| crystal | case | theory | remark | result |
|---|---|---|---|---|
| β-Si3N4(0001) with mixed NH2 (6.0 per nm²) and NH (6.0 per nm²) termination | reaction N-GaMe2* + NH3 → N-GaMe(NH2)* + CH4 (co-reactant's ligand exchange; following N-H* + GaMe3 → N-GaMe2* + CH4; the grafted Ga is bonded to one N and one NH2 of the surface), 1.50 nm² simulation cell | transition-state theory on ωB97M-V//r2SCAN+rVV10 | r2SCAN+rVV10 missed its lab check on barriers | log10 of the gas-surface reaction rate in s⁻¹ per free site at a reactant gas pressure of 1 Torr and 100 °C -12.8; log10 of the gas-surface reaction rate in s⁻¹ per free site at a reactant gas pressure of 1 Torr and 200 °C -9.2; log10 of the gas-surface reaction rate in s⁻¹ per free site at a reactant gas pressure of 1 Torr and 300 °C -6.8; log10 of the gas-surface reaction rate in s⁻¹ per free site at a reactant gas pressure of 1 Torr and 400 °C -5.1; log10 of the surface reaction rate constant in s⁻¹, starting from the adsorbed state, at 100 °C -7.7; log10 of the surface reaction rate constant in s⁻¹, starting from the adsorbed state, at 200 °C -3.1 |
| F-terminated α-cristobalite SiO2(101) (4.9 F nm⁻²) | etch step (*O)2SiF2 + HF(g) → (*O)SiF3 + *OH (HF breaking the Si-O back bond; once the site has reacted with 1 HF), lateral cell size: 1.63 nm² | transition-state theory on HSE06-D3(BJ)//r2SCAN+rVV10 with a ωB97M-V cluster correction | r2SCAN+rVV10 missed its lab check on barriers | log₁₀[r(1 Torr, 25 °C)/s⁻¹] for reaction from the gas phase (r per free site) -14.2; log₁₀[r(1 Torr, 250 °C)/s⁻¹] for reaction from the gas phase (r per free site) -7.2; log₁₀[r(1 Torr, 600 °C)/s⁻¹] for reaction from the gas phase (r per free site) -3.4; log10 k (k in s⁻¹, reaction from the adsorbed state, 25 °C) -7.1 |
| otherwise H-covered Si0.5Ge0.5(001)-2×1, strained to the lattice of Si (−2.0%) | reaction Si2H6(g) → SiH3* + SiH3* (dissociative adsorption; SiH3 goes to the Si atom and SiH3 to the Ge atom) at the two atoms of one dimer (bare Si and bare Ge), 2.36 nm² cell | transition-state theory on RPBE//r2SCAN+rVV10 | r2SCAN+rVV10 missed its lab check on barriers; one random arrangement of the alloy | log10 of the gas-surface reaction rate in s⁻¹ per free site at a reactant gas pressure of 1 Torr and 400 °C -4.8; log10 of the gas-surface reaction rate in s⁻¹ per free site at a reactant gas pressure of 1 Torr and 600 °C -3.2; log10 of the gas-surface reaction rate in s⁻¹ per free site at a reactant gas pressure of 1 Torr and 800 °C -2.2; log10 of the gas-surface reaction rate in s⁻¹ per free site at a reactant gas pressure of 1 Torr and 1000 °C -1.4 |
| Si(100)-(2×1), with one H on each dimer atom | etch step (*Ge)2(*GeH)SiH + HCl(g) → (*Ge)(*GeH)SiHCl + *GeH (HCl breaking the Si-Ge back bond; Ge in place of three of the site's Si neighbours), 1.18 nm² cell | transition-state theory on ωB97M-V//r2SCAN+rVV10 | r2SCAN+rVV10 missed its lab check on barriers; a lower path may exist; other bonds change too | log10 of the rate of passing over the activation barrier in s⁻¹ per available site, gas reactant at 1 Torr, 25 °C -18.1; log10 of the rate of passing over the activation barrier in s⁻¹ per available site, gas reactant at 1 Torr, 250 °C -9.1; log10 of the rate of passing over the activation barrier in s⁻¹ per available site, gas reactant at 1 Torr, 600 °C -4.2; log10 of the surface reaction rate constant in s⁻¹ at 25 °C, from the adsorbed state -11.8; log10 of the surface reaction rate constant in s⁻¹ at 250 °C, from the adsorbed state -1.8 |
| (111)-oriented germanium in which every top surface atom carries one H atom | etch step (*Ge)SiH2F + H2O(g) → *GeH + SiH2F(OH)(g) (H2O breaking the last Si-Ge back bond), lateral cell size: 1.25 nm² | transition-state theory on rev-vdW-DF2//r2SCAN+rVV10 | r2SCAN+rVV10 missed its lab check on barriers | log₁₀[r(1 Torr, 25 °C)/s⁻¹] for reaction from the gas phase (r per free site) -10.7; log₁₀[r(1 Torr, 250 °C)/s⁻¹] for reaction from the gas phase (r per free site) -5.5; log₁₀[r(1 Torr, 600 °C)/s⁻¹] for reaction from the gas phase (r per free site) -2.7; log10 k (k in s⁻¹, reaction from the adsorbed state, 25 °C) -3.5; log10 k (k in s⁻¹, reaction from the adsorbed state, 250 °C) 3.1 |